DFT results

transition-state theory on r2SCAN+rVV10 run on organosilicate glass (SiCOH) with CH2 as a quarter of its bridges (modelled as Si32C16O48H32), one Kr atom, at one cell's bottleneck, in a ring of 8 Si, 2 C and 6 O atoms, centred 1.7 Å from the nearest atom of the undisturbed glass, closest contact Kr to H 2.77 Å (remark: not checked against measurements; the glass is a bond-switching model; uncertain by an order of magnitude or more; a real film may be far more permeable) finished: log10 of the permeability in mol/(m s Pa) (that cell's, dilute gas, 200 °C) = -23.6, log10 of the permeability in mol/(m s Pa) (that cell's, dilute gas, 400 °C) = -20.7
transition-state theory on HSE06-D3(BJ)//r2SCAN+rVV10 run on a-SiO₂ with a surface OH coverage of 4.1 per nm², reaction MoF6 → MoF5* + F* at a full inhibitor layer of butylphosphonic acid (bound by BuPO3H2 + OH* → PC4H10O3* + H2O; 3.4 per nm²), 1.45 nm² cell, gas at 10 Pa (remark: not checked against measurements; an unconfirmed saddle; one patch of a glass that a learned potential made; the slab has a lower form; with estimated vibrations) finished: log10 of the rate constant of the reaction from the adsorbed state in s⁻¹ (400 °C) = -0.2
TASK run on LaRh₃Si₂ [P6/mmm, #191] (remark: not checked against measurements; the lattice has imaginary phonons at 295 K in one or more functionals) finished: product ρλ of resistivity and mean free path (constant mean free path, along a) = 41.8 ×10⁻¹⁶ Ω m², product ρλ of resistivity and mean free path (constant mean free path, along c) = 8.36 ×10⁻¹⁶ Ω m², product ρλ of resistivity and mean free path (constant mean free path, averaged over directions) = 17.9 ×10⁻¹⁶ Ω m²
r2SCAN-D4//ωB97X-D3(BJ) run on the gas-phase dissociation BBrI2 → BI2 + Br (remark: not checked against measurements) finished: bond dissociation energy at 0 K = 4.04 eV
rev-vdW-DF2 run on a bilayer of α-In2Se3-type Ga2S3 (fourfold side down) midway between AbBcA BaAcB and AbBcA CbBaC stacking, sites lettered from the bottom, anions in capitals (remark: not checked against measurements; sensitive to the choice of valence shells) finished: energy relative to AbBcA BaAcB stacking = 15.57 meV per unit cell, interlayer spacing between the facing atomic planes = 3.219 Å
DFT-r2SCAN run on Rh-site Si at the [11̄0] symmetric tilt Σ3 (112) grain boundary in CsCl-type RhAl, most stable site, one solute atom per 0.87 nm² finished: shortest Si-Rh distance from the solute = 2.40 Å, shortest Si-Al distance from the solute = 2.65 Å, Bader charge of the Si solute = -0.80 e, Voronoi volume of the Si solute = 14.1 Å³
harmonic transition-state theory on RPBE//rev-vdW-DF2 run on reaction WBr₅* + SiI₃* → WBr₄* + SiBrI₃* on the Si-terminated tetragonal WSi₂(112) surface (remark: the surface itself rearranges; an adsorbate has partly split; only an estimate, as no saddle converged) finished: log10 of the backward rate constant in s⁻¹ (300 °C, per site at unit coverages) = -0.5
DFT-r2SCAN run on amorphous InGaZnO4 (cooled at 270 K/ps), O atom (bonded to 3 In and 1 Zn; to 2 In and 2 Zn without the defect; 3.78 Å from the defect) at an O vacancy (charge +2; the missing O was bonded to 1 In, 1 Ga and 2 Zn; nearest metals Zn at 1.6 Å, In at 2.3 Å, Zn at 2.3 Å, Ga at 2.7 Å and In at 3.4 Å) (remark: not checked against measurements; a learned potential made the glass; without the cell's charged background, about 0.2 eV higher per unit of positive charge; with the core hole its sign may differ) finished: initial-state O 1s binding-energy shift (relative to its element's mean in the defect-free film) = -0.33 eV, initial-state O 1s binding-energy shift (relative to the same atom without the defect) = 0.12 eV
optB86b-vdW run on parallel bilayer heterojunction with GaSe beneath SnSe₂ sliding into the AbbA CaB state from the AbbA BcA state, sites lettered from the bottom, anions in capitals, strained to a common lattice (remark: not checked against measurements) finished: lattice constant = 3.800 Å, change in the electrostatic potential step (vacuum above minus below) = 76.2 mV, switchable 2D polarization (half the magnitude of the change in the vertical dipole per area) = 0.337 pC/m
DD-r2SCAN run on α-GaN, interstitial platinum atom, net spin 0 μB at charge +4 and 1 μB at charge +3 (remark: one charge is never the lowest (negative U); such values missed their lab check) finished: relaxation energy (charge +4, from the geometry of charge +3) = 0.94 eV, Huang Rhys factor (charge +4, from the geometry of charge +3) = 23, effective phonon energy (charge +4, along the +4/+3 configuration coordinate) = 37 meV, relaxation energy (charge +3, from the geometry of charge +4) = 0.98 eV, Huang Rhys factor (charge +3, from the geometry of charge +4) = 25, effective phonon energy (charge +3, along the +4/+3 configuration coordinate) = 35 meV
rev-vdW-DF2//r2SCAN+rVV10 run on a-Al₂O₃ with a surface OH coverage of 7.2 per nm², reaction AlMe3 → AlMe2* + Me* (AlMe3 = trimethylaluminium), 1.11 nm² cell (remark: r2SCAN+rVV10 missed its lab check on barriers; includes a surface proton's move; one patch of a glass that a learned potential made; other bonds change too; the slab has a lower form) finished: activation barrier (from the adsorbed state) = 0.57 eV
RPBE//rev-vdW-DF2 run on reaction Mo(C6H6)2* → Mo(cyclo[CCHCHCHCHCH])(C6H6)* + H* on Mo(110) precovered with 1.1 C6H6 per nm², 1.75 nm² cell finished: energy of the transition state less that on the clean surface, both relative to the gas = 0.50 eV
DFT-PBEsol run on wurtzite AlN co-doped with Sr (25% of cation sites) and Zr (25% of cation sites), stress-free, one quasi-random Al24Sr12Zr12N48 cell (remark: not checked against measurements) finished: lattice constant a = 3.467 Å, lattice constant c = 5.237 Å
B2GP-PLYP-D3(BJ)//ωB97X-D3(BJ) run on gas-phase dissociative ionization e⁻ + Mo(NtBu)Me2 → Mo(NtBu)Me + CH3⁺ + 2 e⁻ (remark: not checked against measurements) finished: thermochemical threshold energy at 0 K = 12.44 eV
DFT-PBEsol run on cluster of 3 Rh atoms on the clean β-Mo₂N(001) surface, lowest flat-lying form finished: shortest Rh-Rh distance within the cluster = 2.63 Å, shortest distance to a surface N atom = 1.90 Å, net Bader charge on the cluster = -1.25 e, net Hirshfeld spin moment on the cluster = 0.0 μB, adhesion energy against the free cluster frozen in this shape (positive if bound) = 12.31 eV
HSE06 on r2SCAN geometries run on amorphous In-Ga-Zn oxide (In:Ga:Zn = 2:3:1), O atom (bonded to 1 In and 2 Ga; to 1 In, 2 Ga and 1 Zn without the defect; 2.48 Å from the defect) at an O vacancy (charge 0; the missing O was bonded to 2 In and 1 Ga; nearest metals In at 2.2 Å, In at 2.3 Å, Ga at 2.9 Å, In at 3.0 Å and Zn at 3.4 Å) (remark: such values missed their lab check; a learned potential made the glass; it may ionize in a larger cell) finished: quadrupole coupling C_Q of ¹⁷O = 3.30 MHz
r2SCAN+rVV10 run on clean (101̄0) surface of AlN, reaction Ga (adatom) + Al (top layer) → Ga (top layer) + Al (adatom) (incorporation of an adatom), 1.23 nm² cell finished: Bader charge of the Ga atom (as an adatom) = 0.19 e, Bader charge of the Ga atom (in the top layer) = 0.95 e
r2SCAN+rVV10 run on wurtzite AlN with Zn on 8.33% of the cation sites and O on 8.33% of the anion sites, stress-free, one quasi-random Al44Zn4N44O4 cell, single domain (remark: not checked against measurements) finished: piezoelectric constant e33 = 1.45 C/m², piezoelectric constant e31 = -0.56 C/m², piezoelectric constant e15 = -0.32 C/m², piezoelectric constant e31,f of a clamped film = -0.98 C/m²
B2GP-PLYP-D3(BJ)//ωB97X-D3(BJ) run on gas-phase ion-pair formation e⁻ + AsH2(OMe) → AsH2⁻ + OCH3⁺ (rearranged) + e⁻ (remark: not checked against measurements) finished: thermochemical threshold energy at 0 K = 8.88 eV
DFT-HSE06 run on CuAu-I Ga₀.₅Al₀.₅As, lead dopant on an aluminum site, an ordered alloy (remark: a charge may not be stable; this method missed its lab check) finished: lowest stable charge = -1 e
PBE0-D3(BJ)/SMD//B3LYP-D4 run on process HF + B(NH₂)₂(NHB(OH)₂) → B(NH₂)₃ + BF(OH)₂ in the aqueous phase, undissociated molecules at 1 mol/L in pure water, no explicit solvent (remark: ωB97M-V favors borates' fluorination far too much, to judge by measurements; the continuum hydrates HF too weakly) finished: Gibbs energy of reaction at 25 °C = -48.5 kJ/mol
ωB97M-V//ωB97X-D3(BJ) run on gaseous SiCp, name: (cyclopentadienyl)silicon finished: ground-state spin multiplicity = 2
ωB97M-V//ωB97X-D3(BJ) run on gas-phase dissociative electron attachment e⁻ + SiMe3Cl → SiMe3⁻ + Cl (remark: not checked against measurements) finished: thermochemical threshold energy at 0 K = 4.23 eV
HSE06 (partly with r2SCAN force constants) + T-matrix and Boltzmann transport run on 4H-SiC, palladium dopant on a silicon site, 4H polytype, hexagonal (h) Si site, charge -1, 3 unpaired electrons, no free-carrier scattering, 1e20 defects/cm³, averaged over directions (remark: the same calculation in r2SCAN missed its lab check on dopants that give free carriers; the defect's scattering is probably a little low; leaves out scattering by the defect's spin or reorientation; from a small supercell, whose images affect the defect strongly) finished: lattice thermal conductivity at 300 K (with only the defect's force-constant change) = 282 W/(m K)